## H at an interstitial site in amorphous In-Zn oxide (In:Zn = 1:3 at. ratio), Fermi level at the conduction band minimum, against ½H2
hybrid DFT (HSE06) results
remark: a learned potential made the glass; not checked against measurements
spread (σ) between samples of the formation energy at the lowest-energy site, charge state +1: 0.24 eV
inter-sample SD of ΔEf at the energetically preferred site in the -1 charge state (only the hydride included in the -1 state): 0.08 eV

## low-density amorphous InGaZnO4 (mass density 5.24 g/cm³) containing an H_i defect, Fermi level at the conduction band minimum, against ½H2
HISS results
remark: a learned potential made the glass; not checked against measurements
spread (σ) between samples of the formation energy at the lowest-energy site, charge state +1: 0.19 eV
inter-sample SD of ΔEf at the energetically preferred site in the -1 charge state (only the hydride included in the -1 state): 0.25 eV

## oxygen vacancy in 3:1:2 amorphous In-Ga-Zn oxide (In:Ga:Zn cation ratio), Fermi level at the conduction band minimum, against ½O2
hybrid DFT (HSE06) results
remark: a learned potential made the glass; not checked against measurements
spread (σ) between samples of the formation energy at the lowest-energy site, charge state +2: 0.28 eV
spread (σ) between samples of the formation energy at the lowest-energy site, charge state 0: 0.27 eV

## interstitial H in a non-crystalline In-Ga-Zn mixed oxide (In:Ga:Zn = 5:1:3 by moles of metal), Fermi level at the conduction band minimum, against ½H2
hybrid DFT (HSE06) results
remark: a learned potential made the glass; not checked against measurements
spread (σ) between samples of the formation energy at the lowest-energy site, charge state +1: 0.14 eV
inter-sample SD of ΔEf at the energetically preferred site in the -1 charge state (only the hydride included in the -1 state): 0.33 eV

## H at an interstitial site in amorphous Ga-Zn oxide (Ga:Zn = 5:1 at. ratio), Fermi level at the conduction band minimum, against ½H2
hybrid DFT (HSE06) results
remark: a learned potential made the glass; not checked against measurements
spread (σ) between samples of the formation energy at the lowest-energy site, charge state +1: 0.27 eV
inter-sample SD of ΔEf at the energetically preferred site in the -1 charge state (only the hydride included in the -1 state): 0.16 eV

## an O vacancy in amorphous Ga-Zn oxide (Ga:Zn = 1:5), Fermi level at the conduction band minimum, against ½O2
DFT (r2SCAN) results
remark: a learned potential made the glass; not checked against measurements
spread (σ) between samples of the formation energy at the lowest-energy site, charge state +2: 0.23 eV
spread (σ) between samples of the formation energy at the lowest-energy site, charge state 0: 0.17 eV

## interstitial H in amorphous Ga-Zn oxide (Ga:Zn = 1:2), Fermi level at the conduction band minimum, against ½H2
HSE06 (relaxed in HSE06) results
remark: a learned potential made the glass; not checked against measurements
spread (σ) between samples of the formation energy at the lowest-energy site, charge state +1: 0.22 eV
inter-sample SD of ΔEf at the energetically preferred site in the -1 charge state (only the hydride included in the -1 state): 0.26 eV

## oxygen vacancy point defect in non-crystalline In2O3, Fermi level at the conduction band minimum, against ½O2
DFT (r2SCAN) results
remark: a learned potential made the glass; not checked against measurements
spread (σ) between samples of the formation energy at the lowest-energy site, charge state +2: 0.11 eV
spread (σ) between samples of the formation energy at the lowest-energy site, charge state 0: 0.24 eV

## oxygen vacancy point defect in non-crystalline Ga2O3, Fermi level at the conduction band minimum, against ½O2
HSE06 (relaxed in HSE06) results
remark: a learned potential made the glass; not checked against measurements
spread (σ) between samples of the formation energy at the lowest-energy site, charge state +2: 0.36 eV
spread (σ) between samples of the formation energy at the lowest-energy site, charge state 0: 0.14 eV